* Cd2PCl in P3m1: r2SCAN+D3(BJ) (remark: doubtful: it includes the strain energy of another functional's geometry) enthalpy of formation -0.5 eV atom⁻¹
* monoclinic In$_{3}$Ga$_{2}$P$_{3}$SbAs in Pm: rSCAN (remark: doubtful: it includes the strain energy of another functional's geometry) enthalpy of formation -0.3 eV atom⁻¹
* SrZrPd2Sb2 in R3m: SevenNet-0 (machine-learned potential) enthalpy of formation -0.9 eV atom⁻¹
* orthorhombic HfZrAu$_{3}$In$_{3}$ in Fmm2: DFT (PBE) enthalpy of formation -0.3 eV atom⁻¹
* CsCl-type MgLa: PBE+D3(BJ) (remark: doubtful: it includes the strain energy of another functional's geometry) enthalpy of formation -0.1 eV atom⁻¹; vs observed: formation enthalpy -24.3 kJ/mol, or -0.126 eV/atom (298 K)
* MoSeTe in P-3m1: rev-vdW-DF2 enthalpy of formation -0.4 eV atom⁻¹
* Co3Ni3P4 in Pmm2: r2SCAN meta-GGA (remark: doubtful: it includes the strain energy of another functional's geometry) enthalpy of formation -0.5 eV atom⁻¹
* trigonal HfSSe in P3m1: DFT-LDA (remark: doubtful: it includes the strain energy of another functional's geometry) enthalpy of formation -1.5 eV atom⁻¹
* Ti2HfCN2 in P3m1: r2SCAN meta-GGA enthalpy of formation -1.7 eV atom⁻¹
* monoclinic Hf$_{2}$Sn$_{2}$S$_{3}$Se$_{5}$ in Cm, freestanding sheet, thickness 1 layer: r2SCAN+rVV10 (remark: doubtful: it includes the strain energy of another functional's geometry) enthalpy of formation -1.0 eV atom⁻¹
* rhombohedral In$_{2}$SeS in R3m, freestanding sheet, thickness 1 layer: r2SCAN+rVV10 (remark: doubtful: it includes the strain energy of another functional's geometry) enthalpy of formation -0.6 eV atom⁻¹
* orthorhombic Sc$_{3}$Hf$_{2}$ZrFeTe$_{2}$ in Amm2: r2SCAN meta-GGA (remark: doubtful: it includes the strain energy of another functional's geometry) enthalpy of formation -0.6 eV atom⁻¹
* triclinic Zn$_{4}$Si$_{3}$GeN$_{8}$ in P1: PET-MAD-S 1.6 (machine-learned potential) enthalpy of formation -0.8 eV atom⁻¹
* monoclinic InGa$_{5}$Te$_{5}$Se in Cm: MACE-MPA-0+D3(BJ) (machine-learned potential) enthalpy of formation -0.3 eV atom⁻¹
* rhombohedral ZrSn$_{3}$GeC$_{3}$ in R3m: PET-MAD-S 1.6 (machine-learned potential) enthalpy of formation 0.6 eV atom⁻¹
* monoclinic ZrTiS$_{4}$ in Pc: DFT (PBE) enthalpy of formation -1.3 eV atom⁻¹
* rhombohedral CdSnSb$_{2}$ in R3m: PET-OMAD-S (machine-learned potential) enthalpy of formation 0.0 eV atom⁻¹
* tetragonal AgPb$_{4}$O$_{4}$Cl in P4/n, freestanding sheet, thickness 1 layer: MACE-MPA-0 (machine-learned potential) (remark: doubtful: it includes the strain energy of another functional's geometry) enthalpy of formation -1.1 eV atom⁻¹
* orthorhombic WMoO$_{5}$ in Amm2: vdW-DF2 (remark: doubtful: it includes the strain energy of another functional's geometry) enthalpy of formation -2.2 eV atom⁻¹
* hexagonal YAuGe in P6$_{3}$mc: SevenNet-0 (machine-learned potential) enthalpy of formation -0.9 eV atom⁻¹
* tetragonal MoGaAs in I4mm: MACE-MPA-0 (machine-learned potential) enthalpy of formation -0.2 eV atom⁻¹
* monoclinic HfSnO$_{4}$ in P2$_{1}$/m: SCAN (remark: doubtful: it includes the strain energy of another functional's geometry) enthalpy of formation -2.8 eV atom⁻¹
* trigonal KNa$_{3}$Te$_{2}$O$_{6}$ in P-3: SCAN enthalpy of formation -1.6 eV atom⁻¹
* chalcopyrite CuGaS2 in I-42d: r2SCAN+D3(BJ) (remark: doubtful: it includes the strain energy of another functional's geometry) enthalpy of formation -0.8 eV atom⁻¹
* Sc3In2N5 in R-3m: r2SCAN meta-GGA enthalpy of formation -1.3 eV atom⁻¹
* orthorhombic MnCoSi in Pnma: PET-OMat-S (machine-learned potential) enthalpy of formation -0.5 eV atom⁻¹
* monoclinic Sn$_{4}$InSb$_{3}$Se$_{10}$ in Pm: PET-OMat-S (machine-learned potential) enthalpy of formation -0.3 eV atom⁻¹
* monoclinic Ge$_{2}$BiSbTe$_{2}$Se$_{3}$ in Cm: DFT (PBEsol) enthalpy of formation -0.2 eV atom⁻¹
* trigonal SnSi$_{3}$ in P3m1: DFT-LDA (remark: doubtful: it includes the strain energy of another functional's geometry) enthalpy of formation 0.1 eV atom⁻¹
* cubic Mg$_{4}$SnSiO$_{8}$ in F-43m: MACE-MPA-0+D3(BJ) (machine-learned potential) enthalpy of formation -2.7 eV atom⁻¹
* monoclinic Hf$_{3}$Zr$_{3}$N$_{6}$SO$_{2}$ in Cm: DFT (PBEsol) enthalpy of formation -2.1 eV atom⁻¹
* orthorhombic InS in Pnnm: WC (remark: doubtful: it includes the strain energy of another functional's geometry) enthalpy of formation -0.5 eV atom⁻¹; vs observed: formation enthalpy -138.1 kJ/mol, or -0.7157 eV/atom (298.15 K)